First-principles data

compound	system	method	remark	solution energy (against bulk W) [eV]
W_i in amorphous Ti₄₂Si₈N₅₀	initial guess: largest voids, structure relaxed, mean across sites	PBEsol on r2SCAN geometries	not checked against measurements; a learned potential made the glass; the glass settled further at some sites	0.55